Simulation summary

Crystal & Case & Functional & Remark & Result \\
\hline
free-standing (011) slab of polar orthorhombic (Pca21) ZrO$_2$ with 4 cation layers & polar axis c, 1×2 cell, with 1 × (O²⁻ added on the positive face and O²⁻ taken off on the negative face) per 76 Å² cell, faces named by its polarization as cut & r²SCAN on r²SCAN+rVV10 geometries & not checked against measurements; the film left that phase as it relaxed, and what it became depends on the search; rough, as the bare film leaves this phase & ΔE per added surface charge pair vs. the bare slab (ΔE < 0 is favorable) 2.282 eV \\
a free-standing (111) film of 5 cation layers cut from polar orthorhombic (Pca21) Hf0.5Zr0.5O2 & polar axis c, Hf and Zr in alternate planes, with 3 H2O taken up on each face per 45 Å² cell & r²SCAN on r²SCAN+rVV10 geometries & the same calculation in r2SCAN+rVV10 missed its lab check; includes the effect of the field from its faces' net charge & energy of adsorption on the initially bare film, per H$_2$O (negative when energetically favoured) -1.289 eV \\